DFT results

third intermediate in the aqueous oxidation of the In-As bond of In(OH)2(H2O)-AsH2 (a cluster model of InAs) by H2O2, no further explicit waters, etchant at 1 mol/L, multistep oxidation; at this point: with the bond whole and a new group other than water on the metal after the oxidant has split by ωB97M-V/SMD//B3LYP-D4 -> In-As Wiberg bond order (bond to the leaving group) 0.42, intrinsic atomic orbital charge on the central In 1.49 e, intrinsic atomic orbital charge on the leaving As 0.71 e